Computed values

With r2SCAN, we obtain for a monoclinic GaAuS<sub>2</sub>(0 1 0) slab in No. 9 (slab thickness = 16.8 Å) an ionization potential of 5.89 eV.
Calculations on W4Rh5Zn in P4/mmm with PET-MAD-S 1.6 (machine-learned potential) yield a bulk modulus B<sub>0</sub> of 248 GPa.